Calculated properties

DD-PBE0 on HSE06 geometries predicts that Cl_O–F_O in corundum (Al2O3) (charge -1, spin 1/2, about C1 symmetry, nucleus: O with 4 Al at 1.83 to 2.14 Å, 3.34 Å from the atom with the most spin) (remark: this charge is never the stable one) has a Fermi contact hyperfine coupling a_iso of ¹⁷O of -38.9 MHz, a uniaxial hyperfine constant b of the oxygen-17 nucleus (A∥ = a + 2b) of -3.99 MHz, a ¹⁷O nuclear quadrupole coupling e²Qq/h of 2.99 MHz and a Voronoi spin population of the atom of 0.034 electrons.

HSE06 gives Ti_Hf–O_i in baddeleyite-type HfO2 (charge -1, spin 1/2, about C1 symmetry, nucleus: O with 1 O at 2.03 Å and 3 Hf at 2.08 to 2.22 Å, 2.03 Å from the atom with the most spin) (remark: this charge is never the stable one) a Fermi contact hyperfine coupling a_iso of ¹⁷O of -52.5 MHz, a uniaxial hyperfine constant b of the oxygen-17 nucleus (A∥ = a + 2b) of -65.5 MHz, a ¹⁷O nuclear quadrupole coupling e²Qq/h of -4.21 MHz, an asymmetry of the EFG tensor of 0.33, a Voronoi spin population of the atom of 0.386 electrons and a site-projected net spin of s character (PAW sphere) of 0.009 electrons.